Simulation summary

## Zn₂SiO₄ (amorphous), reaction Si-O + HCl → Si-Cl + H-O of one molecule with one Si-O bond, at one 1.61 Å bond picked for a low transition state, with the attacked Si bonded to 4 O, and the leaving O to 1 Si and 2 Zn at angles of 100° and 163° to the bond, in the product
r2SCAN+rVV10 results
remark: a learned potential made the glass; other bonds change too; the molecule splits at another bond first
Bader atomic charge Q of the attacked silicon centre: 3.14 e
Bader charge of the leaving oxygen: -1.28 e
net atomic charge of the molecule's Cl from Bader analysis: -0.75 e
QTAIM charge of the transferred H atom: 0.63 e

## amorphous Si₄₆N₃₂C₂₆H₂₈ (SiCN:H, [H] = 21 at.%), reaction Si-H + HCl → Si-Cl + H2 of one molecule with one Si-H bond, at one 1.49 Å bond picked for a low transition state, with the attacked Si bonded to 1 H and 3 C, and the leaving H to 1 Si, before the molecule comes
r2SCAN+rVV10 results
remark: the glass is a bond-switching model
Bader atomic charge Q of the attacked silicon centre: 2.72 e
Bader charge of the leaving hydrogen: -0.67 e

## methylated silica glass (SiCOH) with three Si atoms per methyl group (simulation cell Si₃₀C₁₀O₅₅H₃₀), reaction Si-O + H2S → Si-SH + H-O of one molecule with one Si-O bond, at one 1.62 Å bond picked as typical, with the attacked Si bonded to 4 O, and the leaving O to 2 Si at an angle of 136° to the bond, at the transition state
r2SCAN+rVV10 results
remark: the glass is a bond-switching model; the highest of 2 saddles
Bader atomic charge Q of the attacked silicon centre: 3.10 e
Bader charge of the leaving oxygen: -1.47 e
net atomic charge of the molecule's S from Bader analysis: -0.64 e
QTAIM charge of the transferred H atom: 0.62 e

## Si₄O₅N₂ (amorphous), reaction Si-O + HBr → Si-Br + H-O of one molecule with one Si-O bond, at one 1.64 Å bond picked as typical, with the attacked Si bonded to 3 O and 1 N, and the leaving O to 2 Si at an angle of 117° to the bond, with the molecule beside it, before it reacts
r2SCAN+rVV10 results
remark: a learned potential made the glass
Bader atomic charge Q of the attacked silicon centre: 3.23 e
Bader charge of the leaving oxygen: -1.64 e
net atomic charge of the molecule's Br from Bader analysis: -0.13 e
QTAIM charge of the transferred H atom: 0.16 e